{"formula": "beta-Si₃N₄", "case": "Al_Si-V_N pair, charge -1, spin 1/2, on the N site with 3 Si at a mean 1.73 Å, about Cs symmetry, nucleus: N with 3 Si at 1.72 to 1.75 Å, 4.55 Å from the atom with the most spin", "xc": "HSE06", "¹⁴N Fermi contact hyperfine constant [MHz]": 30.2, "dipolar hyperfine coupling T of ¹⁴N (A∥ = A_iso + 2T) [MHz]": 4.21, "¹⁴N nuclear quadrupole coupling constant [MHz]": -2.15, "EFG asymmetry parameter η": 0.21, "Voronoi spin population of the atom [electrons]": 0.085, "integrated s spin density inside the atomic PAW sphere [electrons]": 0.010}